NaNbO2 (11-20) surface in P6_3/mmc, film 7.4 angstroms in thickness by revPBE (remark: doubtful: it includes the strain energy of another functional's geometry) -> surface formation energy 1.66 J/m²
HfTi3O8 in Cm by HSE06 -> calculated largest energy gap near the Fermi level 3.837 eV, calculated energy separation between the highest filled and lowest empty states 3.837 eV
MgLiBi in F-43m, (110) surface, 4.6 Å film by PBE+D3(BJ) (remark: doubtful: the cells may differ in a second way, such as a distortion that only some of them made, so their differences needn't come from the stated change) -> calculated direct band gap 1.082 eV [experiment: bulk MgLiBi (antifluorite type, F-43m): band gap = 0.4 eV]
In3AlP3As in P3m1, silicon substitutional on phosphorus (next to 1 Al and 3 In), 8.33% Si doping by r²SCAN -> cell parameter a 4.117 Å, cell parameter along the c axis 13.69 Å, average bond length at the dopant site (4 nearest neighbors) 2.512 Å, volume change per atom 0.482 %